Relaxed structures from a DFT study of the gas-phase ligand exchange InF3 + SnCl4 → InClF2 + SnCl3F

They can include metastable forms and fragments. Learned potentials proposed many of the starting structures.

The products' complex (4 Cl, 3 F, 1 In and 1 Sn atoms, singlet), relaxed in ωB97X-D3(BJ):
9
pbc="F F F"
In -1.812 0.617 -0.331
F -2.307 0.427 -2.175
F -0.595 -1.074 0.083
F 0.148 1.263 -0.283
Sn 1.351 -0.449 0.196
Cl 2.44 -0.019 -1.751
Cl 1.829 0.624 2.141
Cl 1.965 -2.613 0.635
Cl -3.019 1.224 1.486

An intermediate (4 Cl, 3 F, 1 In and 1 Sn atoms, singlet), relaxed in ωB97X-D3(BJ):
9
pbc="F F F"
In -0.86 1.643 -0.804
F -0.663 1.871 -2.702
F -1.919 2.75 0.355
F -1.103 -0.351 -0.334
Sn 0.617 -1.232 0.594
Cl 2.682 -1.636 1.532
Cl -0.759 -1.591 2.368
Cl 1.312 1.118 0.232
Cl 0.692 -2.571 -1.241
